Calculated properties

## FeNiPd<sub>3</sub>Au (space group Pmma, #51), 2/2 superlattice
PET-OMat-S (machine-learned potential) results
mean atomic volume: 15 A^3/atom

## Ta<sub>2</sub>NbMo<sub>3</sub> (space group C2/m, #12)
DFT (PBEsol) results
mean atomic volume: 16 A^3/atom

## NbFe2Pt (space group P4/mmm)
PET-OMat-S (machine-learned potential) results
mean atomic volume: 14 A^3/atom

## Pb5SnS6 (space group P4/mmm)
HSE06 hybrid DFT results
mean atomic volume: 26 A^3/atom

## Mo2RhCo (space group P4/mmm)
SevenNet-l3i5 (machine-learned potential) results
mean atomic volume: 14 A^3/atom

## CrHfC<sub>2</sub> (space group I4<sub>1</sub>/amd, #141)
DFT (PBEsol) results
mean atomic volume: 10 A^3/atom

## OsN<sub>2</sub> (space group Pnnm, #58)
PET-OMat-S (machine-learned potential) results
mean atomic volume: 9 A^3/atom

## CrMoP<sub>2</sub> (space group P-6m2, #187), 4/4 superlattice
r2SCAN-L results
mean atomic volume: 14 A^3/atom